Computed values

1. Lu2TiCoO6 [Fm-3m]: SevenNet-l3i5 (machine-learned potential) average volume per atom 11.0 Å³ per atom
2. W2CuAl5 [P4/mmm], -0.8% uniaxial strain along [100]: SevenNet-l3i5 (machine-learned potential) average volume per atom 14.7 Å³ per atom
3. ordered InTe0.5S0.5 [R-3m]: LAK DOS within ~0.2 eV of EF 0.493 states/eV per atom, mean magnitude of the group velocity on the Fermi surface 6.919 10⁵ m/s
4. Hf-Nb compound HfNb [C2/m]: PBEsol average volume per atom 19.3 Å³ per atom